Q: What does r2SCAN shifted to the HSE06 gap give for K$_{3}$Cm(AsO$_{4}$)$_{2}$ (P2$_{1}$/m)?
A: The refractive index at 589 nm (along b) is 1.72, the refractive index at 589 nm (at 7° from a) is 1.72 and the refractive index at 589 nm (nearly perpendicular to the ab plane) is 1.73.